zinc-blende GaAs (F-43m), As on Ga's site next to B on Ga's site, charge +2, Cs symmetry, local vibrational mode: the 3rd highest of 3; RPBE at r²SCAN's lattice; harmonic wavenumber (64-site cell, one k-point): 453 cm-1
gaseous Ta(BCl2NC(CH3)3)(N(CH3)2)3Cl; ωB97X-D3(BJ) (remark: a species has a lower, rearranged form); dipole moment: 5.34 D
the aqueous reaction HOCl + GeH(OH)2(SiH3) → HCl + GeH(OH)2(OSiH3), undissociated molecules at 1 mol/L in pure water, no explicit solvent; ωB97M-V/C-PCM//B3LYP-D4 (remark: checked against only a few measurements); Gibbs energy of reaction at 25 °C: -372.0 kJ/mol
β-Ga2O3 (C2/m), Au on Ga's site, octahedral Ga site, neutral; HSE06; distance from Au to O (the 2 nearest O): 1.99 Å; stretching force constant between Au and O (the 2 nearest O): 15.1 eV/Å²; distance from Au to O (the 3rd nearest O): 2.01 Å; stretching force constant between Au and O (the 3rd nearest O): 13.4 eV/Å²; distance from Au to O (the 4th nearest O): 2.03 Å; stretching force constant between Au and O (the 4th nearest O): 12.0 eV/Å²
reaction SiCl₄* → SiCl₃* + Cl* on Si-terminated MnP-type RhSi(011) (axes b < a < c) precovered with 20.2 Rh per nm², 1.58 nm² cell; RPBE//rev-vdW-DF2 (remark: the saddle is mainly another motion than the bond's breaking; the reactant is unbound in this method, so this means little); activation barrier from the adsorbed reactant: 0.39 eV
monoclinic (P21/c) HfO2 with Ca on 3.12% of the cation sites and Ta on 6.25% of the cation sites, stress-free, one quasi-random Hf29Ta2CaO64 cell; r²SCAN+rVV10; mean Born effective charge of Ta: 6.18 e; mean Born effective charge of Hf: 5.15 e; mean Born effective charge of Ca: 2.53 e; mean Born effective charge of O: -2.57 e
InGaZnO₄ with an amorphous structure, O atom (bonded to 2 In, 1 Ga and 1 Zn; 2.52 Å from the defect) at an O vacancy holding one H (charge -1; as H on metal; the missing O was bonded to 1 In, 2 Ga and 1 Zn; nearest metals Zn at 1.9 Å, Ga at 1.9 Å, In at 2.5 Å, Ga at 2.9 Å and Ga at 3.1 Å); r²SCAN (remark: such values missed their lab check; a learned potential made the glass; it may ionize in a larger cell; metals trap two of the electrons, and in HSE06 such forms are almost never as stable as charge +1; includes a lasting rearrangement of the glass); quadrupole coupling C_Q of ¹⁷O: 5.29 MHz; field-gradient asymmetry η: 0.34
hafnium oxide (Pca2₁), (100) cleavage, polar orthorhombic structure, axes b < c < a, cut between atomic planes 0.17 Å apart, with O outermost on both sides; r²SCAN (remark: on a k-mesh that may miss the band edges); calculated band gap (at a rigid opening of 1.05 Å): 3.86 eV; calculated band gap (at a rigid opening of 1.4 Å): 3.71 eV; calculated band gap (at a rigid opening of 1.9 Å): 3.51 eV; calculated band gap (at a rigid opening of 2.6 Å): 3.41 eV; calculated band gap (at a rigid opening of 3.6 Å): 3.38 eV
amorphous In-Ga-Zn oxide (In:Ga:Zn = 2:1:3), O atom (neighbours Ga at 1.91 Å (which has 4 O), Zn at 1.96 Å (4 O), Zn at 2.04 Å (4 O), Zn at 2.07 Å (4 O); 2.21 Å from the defect) at an O vacancy (charge +2; the missing O was bonded to 2 Ga and 2 Zn; nearest metals Ga at 2.1 Å, Zn at 2.2 Å, Zn at 2.4 Å, Ga at 2.4 Å and Zn at 3.2 Å); r²SCAN ΔSCF (remark: not checked against measurements; a learned potential made the glass; without the cell's charged background, about 0.2 eV higher per unit of positive charge); core-level O 1s binding-energy shift (relative to its element's mean in the defect-free film): 0.41 eV
amorphous-phase As₂Se₃, one H2O molecule, at one cell's bottleneck, centred 2.18 Å from the nearest atom of the undisturbed glass, closest contact H to Se 2.22 Å, at the transition state; r²SCAN+rVV10 (remark: a learned potential made the glass; a lower path may be missing); harmonic wavenumber of the guest with the glass held still (highest mode): 3610 cm-1; harmonic wavenumber of the guest with the glass held still (2nd highest mode): 3400 cm-1; harmonic wavenumber of the guest with the glass held still (3rd highest mode): 1560 cm-1; harmonic wavenumber of the guest with the glass held still (4th highest mode): 640 cm-1; harmonic wavenumber of the guest with the glass held still (5th highest mode): 520 cm-1; harmonic wavenumber of the guest with the glass held still (6th highest mode): 350 cm-1
*CH₃NH₂ → *CH₃NH + *H on the Si/Ti-terminated Ti₅Si₃(0001) facet; rev-vdW-DF2 (remark: the program warned about an electronic state); N-H distance in the transition state (breaking bond): 1.27 Å; magnitude of the transition state's imaginary frequency (rigid slab): 914 cm-1; net Bader charge on the adsorbate in the transition state: -0.40 e; zero-point correction to the forward barrier: -0.21 eV
abstraction reaction Ga(C₂H₅)₃ + CH₃ → Ga(C₂H₄)(C₂H₅)₂ + CH₄ in the gas phase; ωB97M-V//ωB97X-D3(BJ); Eckart tunneling factor at the highest transition state (100 °C): 10; Eckart tunneling factor at the highest transition state (200 °C): 3.8; Eckart tunneling factor at the highest transition state (300 °C): 2.4; Eckart tunneling factor at the highest transition state (400 °C): 1.9
ZnSe (F-43m) with Al on 3.12% of the Zn sites (6.9×10²⁰ cm⁻³), periodic array of neutral dopants, at the undoped r2SCAN lattice, no spin-orbit coupling; r²SCAN (remark: the same calculation in HSE06 missed its lab check); calculated change in the band gap on doping (between the host-like band edges): 0.002 eV
(V_N + H) near the interface of polar-oriented GaN with overlying SiO₂, 5.9 Å into the GaN from interface 2, the N face, (000-1), of GaN against SiO2; HSE06 (remark: one site in one model; the passivant doesn't stay bonded at the defect; not checked against measurements); binding energy (positive if bound) relative to interstitial H 4.8 Å into the GaN (Fermi level at mid-gap of GaN): 0.76 eV
amorphous In-Zn-O with In:Zn = 1:1, O atom (bonded to 1 In and 3 Zn; to 1 In and 2 Zn without the defect; 3.88 Å from the defect) at interstitial H (charge -1; as a hydroxyl; nearest metals Zn at 2.3 Å, In at 2.5 Å, Zn at 2.5 Å, Zn at 2.7 Å and In at 3.0 Å); LAK on r²SCAN geometries (remark: such values missed their lab check; a learned potential made the glass; it may ionize in a larger cell; metals trap two of the electrons, and in HSE06 such forms are almost never as stable as charge +1; includes a lasting rearrangement of the glass); quadrupole coupling C_Q of ¹⁷O: -3.61 MHz
clean InP(110), reaction WF6 → WF5* + F* (dissociative adsorption), 1.47 nm² cell; HSE06-D3(BJ)//r²SCAN+rVV10 (remark: not checked against measurements); adsorption energy before reaction (negative if bound): -0.86 eV; reaction energy (from the separated reactants to the product): -0.49 eV
Ni₃Sn₄ (C2/m), Ni3Sn4-type structure, axes b < c < a, β = 105°, in tension along [100], other stresses relaxed; PBEsol; true tensile stress (at 12.5% tensile strain): 12.1 GPa; true tensile stress (at 13.1% tensile strain): 12.0 GPa; true tensile stress (at 13.8% tensile strain): 8.93 GPa; true tensile stress (at 15% tensile strain): 8.39 GPa
amorphous multicomponent oxide with In, Ga and Zn cations in a mole ratio of 3:1:1, O atom (neighbours Ga at 1.90 Å (which has 4 O), In at 2.09 Å (5 O), In at 2.22 Å (6 O), In at 2.43 Å (6 O); 2.0 Å from the defect) at an O vacancy (charge +2; the missing O was bonded to 2 In and 1 Ga; nearest metals Ga at 1.7 Å, In at 2.1 Å, In at 2.3 Å, In at 3.2 Å and Ga at 3.3 Å); HSE06 ΔSCF on r²SCAN geometries (remark: not checked against measurements; a learned potential made the glass; without the cell's charged background, about 0.2 eV higher per unit of positive charge); core-level O 1s binding-energy shift (relative to its element's mean in the defect-free film): 0.82 eV
amorphous In-Ga-Zn oxide (In:Ga:Zn = 3:1:2), Zn atom (neighbours O at 1.94, 2.04 and 2.06 Å; H at 1.62 Å; nearest metal In at 3.02 Å; 1.62 Å from the defect) at an O vacancy holding one H (charge -1; as H on metal; the missing O was bonded to 1 In, 1 Ga and 2 Zn; nearest metals Ga at 2.0 Å, Zn at 2.1 Å, Zn at 2.1 Å, In at 2.5 Å and Ga at 3.3 Å); r²SCAN ΔSCF (remark: not checked against measurements; a learned potential made the glass; it may ionize in a larger cell; metals trap two of the electrons, and in HSE06 such forms are almost never as stable as charge +1; without the cell's charged background, about 0.2 eV higher per unit of positive charge); core-level Zn 2p binding-energy shift (relative to its element's mean in the defect-free film): 0.13 eV
Cl_i in a-Ga-Zn-O (Ga:Zn = 1:1), mean over sites, Fermi level at the conduction band minimum, against ½Cl2; HSE06 (remark: a learned potential made the glass; not checked against measurements); formation energy (charge -1): -1.35 eV
pristine Ti(0001), Si atom (in C4H10NSi; bonded to N and 2 C, and to 2 Ti of the surface) of reacted SiMe2(NMe2)2 (split into C4H10NSi (on Ti), 2 × H (on Ti) and C2H6N (on Ti)), coverage 0.84 per nm²; PBEsol ΔSCF on r²SCAN+rVV10 geometries (remark: not checked against measurements; other products may be lower); core-level Si 2p3/2 binding-energy shift (relative to Si bonded to 2 N and 2 C in gaseous SiMe2(NMe2)2, after adding the adsorbate-free surface's work function): -1.18 eV
an N vacancy with added H near the interface of Al2O3 on Al0.25Ga0.75N(0001), 1.5 Å into the Al0.25Ga0.75N from interface 1, the Ga face, (0001), of Al0.25Ga0.75N against Al2O3; HSE06 (remark: one site in one model; the passivant doesn't stay bonded at the defect; its depth differs with its charge; this method missed its lab check); isotropic Ga-69 hyperfine coupling of the atom with the most spin (charge state +3): 2212.9 MHz
ordered Hf₀.₅Zr₀.₅O₂ (Pc), Ga-N pair (Ga_Hf–N_O), polar orthorhombic phase, Hf and Zr in alternate (001) planes, charge +1, spin 1/2, on the O site with 2 Hf and 1 Zr at a mean 2.11 Å, about C1 symmetry, nucleus: Zr with 7 O at 2.04 to 2.31 Å, 3.08 Å from the atom with the most spin; r²SCAN on HSE06 geometries (remark: the isotropic part lacks core polarization; in a test radical the isotropic part was over 25% off the all-electron value); axial ⁹¹Zr hyperfine coupling b (A∥ = a + 2b): -2.74 MHz
aqueous conversion of [La(C4H5O6)(H2O)8]²⁺ (tricapped trigonal prismatic, singlet, ligand bound by 1 carboxyl O, protonated at alcohol O ×2 and carboxyl O) to [La(C4H5O6)(H2O)6]²⁺ (square antiprismatic, singlet, ligand bound by 1 alcohol OH and 1 carboxyl O, protonated at alcohol O, carboxyl O and coordinated alcohol O), balanced by liquid water; ligand, in any protonation state: L-tartrate; ωB97M-V/SMD//B3LYP-D4 with 12 explicit outer waters and a learned potential's vibrations (remark: not checked against measurements; unsure by about 10 kJ/mol); standard Gibbs energy change at 25 °C: 9.0 kJ/mol
cubic BN (F-43m) with Be at 3.12% of the B positions and a dopant density of 2.7 × 10²¹ /cm³, periodic array of neutral dopants, at the undoped r2SCAN lattice, no spin-orbit coupling; r²SCAN (remark: the same calculation in HSE06 missed its lab check); calculated change in the band gap on doping (between the host-like band edges): -0.026 eV
alpha-cristobalite SiO₂ (101) surface carrying 4.9 × 10¹⁴ single silanols/cm², band of the Hf-O stretch of OH bonded to Hf and Ta (mixed with the Ta-O stretch of OH bonded to Hf and Ta; one mode per cell) at the reacting site after the step Ta-O-H* + HfCl4 → Ta-O-HfCl3* + HCl (earlier: TaCl5 binds at O-H and loses Cl as HCl, then H2O replaces the grafted group's Cl with OH, releasing HCl (four times)), 1.6 nm² cell; r²SCAN+rVV10 (remark: the product may have lower forms); mean length of the stretching bonds: 2.144 Å; Cartesian force constant between the bond's two atoms (along the bond): 7.0 eV/Å²; share of the named motion in the band: 61 %
atomic F on the Pd(111) surface, the most weakly bound atom of an adsorbed layer of 10.1 F atoms/nm² (6 per cell), with the others left on the surface, most stable site; rev-vdW-DF2 (remark: metastable, as a structure with a displaced host atom lies lower); height of F above the clean surface's top atoms: 1.60 Å; distance from F to the nearest Pd: 2.13 Å; distance from F to the nearest other F of the layer: 2.76 Å; Bader charge of F: -0.52 e
the gas-phase ion-pair formation e⁻ + AlBr3(PMe3) → AlBr3⁻ + PMe3⁺ + e⁻; CCSD(T)//ωB97X-D3(BJ) (remark: not checked against measurements); thermochemical threshold energy at 0 K: 7.91 eV
GaS multilayer of 4 layers with stacking sequence AbbA, CaaC, AbbA, BccB, sites lettered from the bottom, anions in capitals; LDA (remark: not checked against measurements); spacing between the facing atomic planes of layers 1 and 2 (from the bottom): 3.016 Å; spacing between the facing atomic planes of layers 2 and 3 (from the bottom): 3.013 Å; spacing between the facing atomic planes of layers 3 and 4 (from the bottom): 3.016 Å
the reaction AlH(CH3)2* → Al(CH3)2* + H* on Al/Sc-terminated Al3Sc(111) precovered with 8.6 Cl per nm², 1.16 nm² cell; optB88-vdW//rev-vdW-DF2 (remark: the same calculation in rev-vdW-DF2 missed its lab check on clean surfaces' barriers; the saddle has no imaginary mode on a rigid slab; the layer rearranges into a higher form than its reference, and a lower one may exist; any barrier to entering the layer is left out); energy of the transition state relative to the gas-phase reactant: -1.31 eV
zinc-blende gallium phosphide, O-O pair (O_P–O_P), charge -2, C1 symmetry, local vibrational mode: the highest of 5, mainly a stretch of Ga-O; HSE06 at r²SCAN's lattice (remark: the cell may be too small); harmonic wavenumber (64-site cell, one k-point): 613 cm-1
the aqueous cleavage of the Si-N bond of Si(NH2)3-NH2 (a cluster model of silicon nitride) by HF2⁻, 1 further explicit water, etchant at 1 mol/L, an alternative to the lowest path found, associative path; ωB97M-V/C-PCM//B3LYP-D4 (remark: this method missed its lab check; with so few waters the barrier may be far off; ωB97M-V's Si-N barriers are far below those from measured etch rates); Gibbs energy barrier at 25 °C (largest rise from the reactants or any minimum reached first): 67.8 kJ/mol